DFT results

At the DD-r²SCANH with spin-orbit coupling level, Cu(N2)(AsF6) [P212121, #19] shows an offset of the lowest direct gap above the band gap computed with DD-r²SCANH of 0.01 eV. According to DFT (r2SCAN), TlAlS2 [I4/mcm, #140] has a volumetric mass density of 5.14 g/cm^3, a decomposition energy (negative if stable) of 39 meV/atom and a cohesive energy of 3.91 eV per atom. According to an optimally tuned hybrid (PBE-based), CdInBr3 [Pnma] has a tuned fraction of short-range exact exchange of 40.9 % and a mean-square spread of the Wannier orbital chosen for optimal tuning of 2.24 Å². At the DFT (r2SCAN) level, MoAlSi [C2, #5] shows a volumetric mass density of 5.90 g/cm^3, a decomposition energy (negative if stable) of 45 meV/atom, a cohesive energy of 5.01 eV per atom and a density of states at the Fermi energy of 0.58 per eV per atom. At the DFT (r2SCAN) level, a V(N)[0] center in SrHfN2 [P4/nmm, #129] (at the N-rich extreme) shows an E_form of 3.9 eV. According to r²SCAN+rVV10, Mg3Be4Te7 [P21, #4] has a net magnetic moment μ of 0.0 μB per atom. At the hybrid DFT (HSE06) level, Mg2Ta2V2O9 [P-3c1, #165] shows a net magnetic moment μ of 0.0 μB per atom. According to r²SCAN+rVV10, AgBeGaTe3 [Cm] has a calculated band gap of 0.8 eV. At the r²SCAN+U level, Bi6Mg16O25 [C2/m, #12] shows an atomic volume of 12 Å^3/atom. According to DFT (r2SCAN), the (111) face of Y2BiO [P4/nmm, #129] has a workfunction of 3.3 eV. According to DFT (r2SCAN), a H(i) center in Er5Pd2Au [P4/ncc, #130] (remark: 4f moments left out) has an interstitial hydrogen binding energy of 1.24 eV, a change in cell volume induced by one extra hydrogen atom of 0.3 Å3 and a change in total cell magnetisation on addition of one hydrogen atom of -0.98 Bohr magnetons. According to r²SCAN+rVV10, RbKBa3Hf2O5ClF5 [P4/nmm] has a calculated minimum direct band gap of 4.48 eV. According to r²SCAN+rVV10, BiTaSe2 [P-6m2, #187] has a net magnetic moment μ of 0.0 μB per atom. At the DFT (r2SCAN) level, the (111) face of Ti3VIr2O [Fd-3m, #227] shows a surface energy γ of 2.5 J m-2. According to DFT (r2SCAN), Pt19Ag6Au5B4 [Pm] has a decomposition energy (negative if stable) of 41 meV/atom and a density of states at the Fermi energy of 0.35 per eV per atom. According to DFT (r2SCAN), InGa5(OH)6F12 [P-1, #2] (non-spin-polarized) has a calculated band gap of 4.3 eV. According to DFT (r2SCAN), MgTaIrZn [F-43m, #216] has an atomic volume of 16 Å^3/atom. At the DFT (r2SCAN) level, CsNb4O10 [C2/m] shows a ⟨γ⟩_Wulff of 0.36 J m-2, a Wulff area fraction of the main facet family of 53 %, an equilibrium morphology flatness of 2.15, an elongation of the equilibrium morphology of 1.27, a degree of sphericity of the equilibrium crystal habit of 0.79 and an energy of formation for a particle 5 nanometres in size of -2.712 eV per atom. At the r²SCAN+rVV10 level, Cu15Sn16Br [R-3m, #166] shows an E_form of 0.0 eV per atom. At the r²SCANh level, Li4Mg2GeSi3Te4Se8 [P1, #1] shows a calculated minimum direct band gap of 2.60 eV, a calculated Eg^SOC of 2.30 eV, a volumetric mass density of 3.91 g/cm^3 and a decomposition energy (negative if stable) of 32 meV/atom. According to DFT (r2SCAN), Ca3Ir3In [Cmcm, #63] has an atomic volume of 23 Å^3/atom. According to r²SCAN+rVV10, the (010) face of ZnGaAlTeSe3 [P1, #1] has a surface energy γ of 0.6 J m-2. At the r²SCAN+rVV10 level, InAlS2 [C2/c, #15] shows an atomic volume of 25 Å^3/atom. According to DFT-PBEsol, the (100) face of HfZn [Pm-3m, #221] has a surface energy γ of 2.1 J m-2. At the r²SCAN+rVV10 level, LiIr2Te4 [R-3m, #166] shows an atomic volume of 23 Å^3/atom. According to DFT (r2SCAN), the (120) face of Ni4TlPb4Bi8 [P21, #4] (non-spin-polarized) has a surface energy γ of 0.2 J m-2. At the DFT (r2SCAN) level, Nb4O5N3 [Pmm2, #25] shows an E_form of -2.1 eV per atom. According to DFT (r2SCAN), the (20-1) face of In2GaN3 [Cm, #8] (remark: may be polar) has a surface energy γ of 1.8 J m-2. At the hybrid DFT (HSE06) level, AcVO3 [I4/mcm] shows a calculated band gap of 2.8 eV. At the r²SCAN+U level, Ba16Cu7ThHfTe7O48 [Amm2] (remark: the magnetic order is undecided) shows a maximum local magnetic moment of 0.73 Bohr magnetons, a μ_0M_s of 0.03 T and a min(E_non-FM) − EFM of -8 meV per magnetic atom. According to DFT (r2SCAN), Cu3Be8Si [R3m, #160] has an atomic volume of 9 Å^3/atom. According to DFT (r2SCAN), the (001) face of Nb3Pd2Pt6Au [C2/m, #12] has a surface energy γ of 1.2 J m-2.